DFT results

| Compound | System | Functional | dav(Ru–N_ammine) [Å] | Ru–water bond distance (avg.) [Å] | Total number of HBs donated to the outer solvating waters | no. of H-bonds accepted from outer H₂O |
|---|---|---|---|---|---|---|
| aqueous-phase [Ru(NH3)(H2O)5]2+ | S = 0 state in an octahedral environment | B3LYP-D4/C-PCM with 12 explicit outer waters | 2.101 | 2.169 | 11 | 4 |